{"compound": "C at the Σ3 (112) symmetric tilt boundary with a [11̄0] tilt axis in fcc copper", "system": "with 1.6 solute atoms per square nanometre", "method": "DFT-PBEsol", "remark": "the same calculation in r2SCAN missed its lab check", "segregation energy from its most stable site in bulk Cu (negative if bound) (most stable site) [eV]": -0.61}